{"formula": "Fe2IrB2", "sg": "P4/mbm", "xc": "DFT-r2SCAN", "net magnetic moment [μB per atom]": 0.00}